First-principles data

r2SCAN gives the point defect Ir_Ga in α-GaN (charge state +2) a q_Bader(N) averaged over 3 atoms 1.9 Å from the defect center of -1.30 e, a Q_N (Bader, single atom at r = 2.0 Å from the defect centre) of -1.31 e, a Q_N (Bader, single atom at r = 3.1 Å from the defect centre) of -1.61 e, a q_Bader(Ga) averaged over 7 atoms 3.2 Å from the defect center of 1.61 e and a q_Bader(Ga) averaged over 3 atoms 3.3 Å from the defect center of 1.61 e.
r²SCAN on r²SCAN+rVV10 geometries gives a surface N atom (bonded to 3 Si; 2.0 Å below the adsorbate-free surface's top heavy atom; one of 3 alike) beside intact adsorbed HNMe2 on bare β-Si3N4(10-10) (coverage 0.76 per nm²) (remark: a bond of the surface opens) a N Bader charge (ground state) of -2.32 e, a QTAIM charge of N in the presence of the core hole, including the hole's charge of -1.75 e and a spread of initial-state N 1s binding-energy shifts over like sites (maximum minus minimum) of 0.32 eV.
r²SCAN on r²SCAN+rVV10 geometries predicts that an N atom (in C8H17CoN2; bonded to 2 C and Co; accepting an H bond from O; one of 2 alike) of the adsorbed product of the step O-H* + Co(iPr-amd)2 → O-Co(iPr-amd)* + HiPr-amd (iPr-amd = N,N'-diisopropylacetamidinato) on (101) face of alpha-cristobalite SiO₂ carrying 4.9 hydroxyls per square nanometre as single silanols (0.61 nm⁻² coverage) (remark: the product may have lower forms) has a N Bader charge (ground state) of -1.31 e, a QTAIM charge of N in the presence of the core hole, including the hole's charge of -1.22 e, a screening electrons gained by the adsorbate with the core hole (Bader count, which overstates charge transfer) of 0.18 and a spread of initial-state N 1s binding-energy shifts over like sites (maximum minus minimum) of 0.08 eV.
r²SCAN on r²SCAN+rVV10 geometries gives an N atom (in C12H31MoN4; bonded to C and Mo; one of 2 alike) of reacted Mo(NtBu)2(NMe2)2 (turned into C12H31MoN4 (with H from the slab, on O)) on Si(100)-(2×1), with one OH and one H on each dimer, and every OH on the same side of the row (coverage 0.42 per nm²) (remark: the surface is metastable, as it has a lower form; other products may be lower; less sure, as electrons probably drifted into a level that the hole pulls down) a QTAIM charge of N in the presence of the core hole, including the hole's charge of -1.07 e and a screening electrons gained by the adsorbate with the core hole (Bader count, which overstates charge transfer) of 0.25.